K3BS3 [#14] was studied in r2SCAN+rVV10, where its distance to the next valence band equals 0.00 eV.